formula & space group & system & theory & remark & Debye temperature from elastic constants [K] \\
\hline
Sr2LaNbO6 & C2/m & - & MACE-MPA-0 (machine-learned potential) & - & 380.3 \\
Mg4ZnS5 & I-4m2 & - & GGA-PBEsol & - & 344.9 \\
PdNiCuGa & I-4m2 & - & GGA-PBEsol & - & 363.5 \\
Sr₂Bi₂O₂Te₃ & C2/m & - & GGA-PBEsol & - & 183.1 \\
Zn7S2Se2Te3 & R3m & - & GGA-PBEsol & - & 261.8 \\
TeSeO₆ & R32 & 2/2 SL & GGA-PBEsol & - & 642.3 \\
ZrRh2Cu & P4/mmm & - & HSE06 & - & 401.0 \\
Ba₂Zn₂Al & Immm & - & HSE06 & - & 191.6 \\
Rh2ZnIn & P4/mmm & - & HSE06 & - & 378.4 \\
BaMgPO₄F & C2/c & - & PBEsol0 & - & 373.1 \\
Ti₂CN₄ & P-3m1 & - & GGA-PBEsol & - & 423.5 \\
ScInN2 & P4mm & - & GGA-PBEsol & - & 623.1 \\
YTeH & P6₃/mmc & - & GGA-PBEsol & - & 375.9 \\
GaAlO₃ & Cm & - & GGA-PBEsol & doubtful: it relaxed to a cell whose proportions differ from the given one's by over 8% & 547.9 \\
Al8P4As3Sb & P3m1 & - & GGA-PBEsol & - & 411.6 \\
MgCdO2 & R3m & - & SevenNet-0 (machine-learned potential) & - & 331.5 \\
RbNiSe₂ & I-4m2 & - & HSE06 & - & 220.3 \\
Ag₂MgSnCl₆ & R3 & - & HSE06 & - & 177.4 \\
Ti2TaIn & P4/mmm & - & r²SCAN & - & 319.6 \\
ordered AlP₀.₂₅As₀.₇₅ & Amm2 & - & GFN1-xTB (tight binding) & - & 352.3 \\
TaRh2Zn & P4/mmm & - & HSE06 & - & 275.6 \\
Sn₂PbSi & C2 & - & LDA & - & 227.2 \\
TiSiS₄ & I4₁/amd & - & GGA-PBEsol & - & 488.4 \\
NaYSeTe & R3m & - & vdW-DF-C09 & - & 257.6 \\